{"compound": "ordered K₀.₂₅Rb₀.₇₅AgSe", "space_group": "I4mm", "system": "+5.4% [001]/[110] shear strain", "method": "HSE06 hybrid DFT", "lowest optical-branch frequency at the BZ center (negative for an imaginary mode) [1/cm]": 35.93}
{"compound": "Hg₅ZnS₂Te₄", "space_group": "P3m1", "method": "DFT (PBEsol)", "lowest optical-branch frequency at the BZ center (negative for an imaginary mode) [1/cm]": 13.49}
{"compound": "ordered Mg₀.₅Hg₀.₅S₀.₂₅Se₀.₇₅", "space_group": "P3m1", "system": "under biaxial strain of -2% in the (101̄0) plane", "method": "DFT (PBEsol)", "lowest optical-branch frequency at the BZ center (negative for an imaginary mode) [1/cm]": 17.30}
{"compound": "SrPt₂Ag₃", "space_group": "P6/mmm", "method": "r2SCAN meta-GGA", "lowest optical-branch frequency at the BZ center (negative for an imaginary mode) [1/cm]": 52.38}
{"compound": "ordered IrPTe₀.₂₅Se₀.₇₅", "space_group": "R3", "method": "r2SCAN meta-GGA", "lowest optical-branch frequency at the BZ center (negative for an imaginary mode) [1/cm]": 122.9}
{"compound": "ScVO4", "space_group": "I41/amd", "system": "on the lattice of DyVO4", "method": "DFT (PBEsol)", "lowest optical-branch frequency at the BZ center (negative for an imaginary mode) [1/cm]": 50.94}
{"compound": "ordered In₀.₈Al₀.₂P", "space_group": "R3m", "method": "GFN1-xTB (tight binding)", "lowest optical-branch frequency at the BZ center (negative for an imaginary mode) [1/cm]": 34.80}
{"compound": "K₂GeSeTe", "space_group": "P2₁/m", "method": "DFT (PBEsol)", "lowest optical-branch frequency at the BZ center (negative for an imaginary mode) [1/cm]": 37.19}